Task: estimate the GW (G0W0@PBE) result for Cu3NbSe2S2 (Cmm2) ((001) plane strained biaxially by +1%).
Answer: calculated band gap 2.31 eV